Simulation summary

compound, space group, system, method, remark, result
ordered In3Se1.5S2.5, R3m, "P-on-S substitution (P_{S}) (site 1 of 3), 1 in 10", r²SCAN+D4+SOC, -, average DOS within approximately ±0.4 eV of the Fermi level 0.153 states/eV per atom
Nb4GaC2P, P-6m2, "neutral P vacancy defect (Vac_{P}), 32-atom cell", r²SCAN+rVV10+SOC, -, average DOS within approximately ±0.4 eV of the Fermi level 0.407 states/eV per atom
PdNb2S2Se4, C2/m, "neutral S antisite on the Se site (S_{Se}) (next to 2 Nb and 1 Pd), 27-atom cell", TM, -, average DOS within approximately ±0.4 eV of the Fermi level 0.199 states/eV per atom
Ba2YFe3O8, P4/mmm, "Br-on-O substitution (Br_{O}) (site 1 of 3), 12.5% Br", MS-B86bl, not the ground state, average DOS within approximately ±0.4 eV of the Fermi level 0.159 states/eV per atom; near-E_F spin polarization -55.93 %; total magnetization of the cell 13.72 Bohr magnetons; maximum local spin moment 3.986 Bohr magnetons
Ti7Al, Fm-3m, "Ga-on-Al substitution (Ga_{Al}), 1 in 4", PBEsol, -, average DOS within approximately ±0.4 eV of the Fermi level 1.461 states/eV per atom
NaBa3Ta2O9, P-3m1, "neutral Na antisite on the Ba site (Na_{Ba}) (site 1 of 2), 30-atom cell", LDA, -, average DOS within approximately ±0.4 eV of the Fermi level 0.663 states/eV per atom
MgNi, P6_3/mmc, "neutral Mg antisite on the Ni site (Mg_{Ni}), 36-atom cell", TASK, -, average DOS within approximately ±0.4 eV of the Fermi level 0.610 states/eV per atom
AgIn4SbSe8, R3m, "neutral Sb antisite on the In site (Sb_{In}) (4-fold site), 28-atom cell", r²SCAN+SOC, -, average DOS within approximately ±0.4 eV of the Fermi level 0.045 states/eV per atom
Fe4CoPd2Ni, P4/mmm, -, PBEsol, -, average DOS within approximately ±0.4 eV of the Fermi level 0.956 states/eV per atom; near-E_F spin polarization -44.46 %; maximum local spin moment 2.698 Bohr magnetons
L12 Pt3Sn, -, "Be-on-Pt substitution (Be_{Pt}), 4.17% Be", v2-sregTM, -, average DOS within approximately ±0.4 eV of the Fermi level 0.315 states/eV per atom
Pd6SnSb2, P-62m, "neutral Sb antisite on the Pd site (Sb_{Pd}) (12-fold site), 27-atom cell", HSE06, -, average DOS within approximately ±0.4 eV of the Fermi level 0.324 states/eV per atom
MgInAl, I4mm, "neutral In-on-Mg antisite, 27-atom cell", r2SCAN, -, average DOS within approximately ±0.4 eV of the Fermi level 0.424 states/eV per atom
TaVPt2, C2/m, -, PBEsol, -, "average DOS within approximately ±0.4 eV of the Fermi level 0.852 states/eV per atom; energy of mixing ΔE_mix (reference states: VPt and TaPt, both in space group Pmma) -0.803 meV per atom"
ZnGa3Al12, P4/mmm, -, r2SCAN, doubtful, average DOS within approximately ±0.4 eV of the Fermi level 0.397 states/eV per atom
Zr8C4O, P-4m2, "neutral C vacancy (site 1 of 3), 26-atom cell", r²SCAN+rVV10, -, average DOS within approximately ±0.4 eV of the Fermi level 0.522 states/eV per atom
La3Au8In3, C2/m, -, mBEEF, -, average DOS within approximately ±0.4 eV of the Fermi level 0.500 states/eV per atom
perovskite LaNiO3, R-3c, "P-on-Ni substitution (P_{Ni}), 1 in 8", r²SCAN+rVV10, -, average DOS within approximately ±0.4 eV of the Fermi level 0.063 states/eV per atom; near-E_F spin polarization 90.53 %; total magnetization of the cell 9 Bohr magnetons; maximum local spin moment 1.305 Bohr magnetons
TiAl2, P6_3/mmc, "neutral Al vacancy defect (Vac_{Al}) (site 2 of 2), 36-atom cell", optB88-vdW, -, average DOS within approximately ±0.4 eV of the Fermi level 0.659 states/eV per atom
Hf4Co7Ge6, Im-3m, "vanadium-on-Co substitution (6-fold site), 14.3% V", PBEsol, "doubtful: the average over energy may be far from the value at the Fermi level itself, and can even change the other way", average DOS within approximately ±0.4 eV of the Fermi level 0.753 states/eV per atom
Au2Al, Fmmm, -, GAM, -, average DOS within approximately ±0.4 eV of the Fermi level 0.242 states/eV per atom
Ca2PtPd3Al4, P-4m2, "neutral Pd-on-Pt antisite, 40-atom cell", PBEsol, -, average DOS within approximately ±0.4 eV of the Fermi level 0.493 states/eV per atom
fluorite-type CoSi2, Fm-3m, "Sb-on-Co substitution (Sb_{Co}), 1 in 8", HSE06, -, average DOS within approximately ±0.4 eV of the Fermi level 0.158 states/eV per atom
Hf5ZrN5, C2/m, -, PBEsol, -, average DOS within approximately ±0.4 eV of the Fermi level 0.348 states/eV per atom
Pd8Ga2Ge, Immm, -, PBEsol, -, "average DOS within approximately ±0.4 eV of the Fermi level 0.448 states/eV per atom; Hill-averaged shear modulus G_H 48.50 GPa; polycrystalline Young's modulus (Hill) 133.2 GPa; ν (Hill average) 0.373; speed of sound (longitudinal, polycrystalline) 4.691 km/s; polycrystalline transverse sound velocity 2.108 km/s"